First-principles data

Compound & Symmetry & Method & Remark & Calculated lowest direct band-to-band transition energy minus band gap in DD-RSH-CAM [eV] \\
\hline
Li2Sr3CaY2Mg10N12 & P3m1 & DD-RSH-CAM with spin-orbit coupling & - & 0.00 \\
AgClKNaSe & No. 36 & DD-RSH-CAM with spin-orbit coupling & - & 0.01 \\
As₂Ca₂Mg₂Se₂Te₃Zn₄ & No. 160 & DD-RSH-CAM with spin-orbit coupling & - & 0.00 \\
BeGa₂GeN₄ & No. 31 & DD-RSH-CAM with spin-orbit coupling & - & 0.00 \\
NaS₄Ti & No. 14 & DD-RSH-CAM & - & 0.00 \\
Cs₃CuLi₂S₂Se & No. 59 & DD-RSH-CAM with spin-orbit coupling & - & 0.01 \\
Mg₁₈O₂₃Ti₆ & No. 47 & DD-RSH-CAM & - & 0.18 \\
Al₂Se₇Si₂ & No. 5 & DD-RSH-CAM with spin-orbit coupling & - & 0.10 \\
alpha-PbO2-type O₂Sn & - & DD-RSH-CAM with spin-orbit coupling & - & 0.00 \\
(NH₄)₂Cd(NH₃)₂(C₂O₄)Cl₂ & No. 2 & DD-RSH-CAM with spin-orbit coupling & - & 0.34 \\
InLiSe₂ & No. 33 & DD-RSH-CAM with spin-orbit coupling & - & 0.00 \\
CdHg₂MgS₄ & No. 121 & DD-RSH-CAM with spin-orbit coupling & - & 0.00 \\
TeZn & No. 136 & DD-RSH-CAM with spin-orbit coupling & - & 0.02 \\
Al₂Be₃CdCu₂Hg₂Te₁₀ & No. 5 & DD-RSH-CAM with spin-orbit coupling & - & 0.00 \\
AlCuN₄Si₂ & No. 82 & DD-RSH-CAM with spin-orbit coupling & - & 0.62 \\
Cu₄Dy₂K₂S₉Sc₂ & No. 12 & DD-RSH-CAM & 4f levels left out & 0.25 \\
Li2AcInSe4 & P3121 & DD-RSH-CAM with spin-orbit coupling & - & 0.00 \\
AcLiMo₆S₂Se₆ & No. 1 & DD-RSH-CAM with spin-orbit coupling & - & 0.17 \\
Li5AlO4 & Pmmn & DD-RSH-CAM & - & 0.04 \\
HfPb₆Sn₂Te₁₃Y₂ & No. 2 & DD-RSH-CAM with spin-orbit coupling & - & 0.11 \\
BaLuHO2 & P3221 & DD-RSH-CAM with spin-orbit coupling & - & 0.16 \\
BeSb₂Si & No. 122 & DD-RSH-CAM with spin-orbit coupling & - & 0.42 \\
Ca₂Pb₄S₇Sr & No. 12 & DD-RSH-CAM with spin-orbit coupling & - & 0.06 \\
GeSSe & No. 24 & DD-RSH-CAM with spin-orbit coupling & - & 0.21 \\
As₃Be₄Cs & No. 123 & DD-RSH-CAM with spin-orbit coupling & - & 0.24 \\
As₆CaO₂₄Th₄ & No. 1 & DD-RSH-CAM with spin-orbit coupling & - & 0.03 \\
Cs2PdTe2 & Immm & DD-RSH-CAM with spin-orbit coupling & - & 0.76 \\
chalcopyrite AlLiTe₂ & - & DD-RSH-CAM with spin-orbit coupling & - & 0.00 \\
PbSSe₃Sr₃ & No. 221 & DD-RSH-CAM with spin-orbit coupling & - & 0.00 \\
Al₅As₁₂Ga₄In₃ & No. 82 & DD-RSH-CAM with spin-orbit coupling & - & 0.00 \\
NaNbO₂ & No. 194 & DD-RSH-CAM with spin-orbit coupling & - & 0.12 \\
Sr3SiO5 & I4/mcm & DD-RSH-CAM with spin-orbit coupling & - & 0.02 \\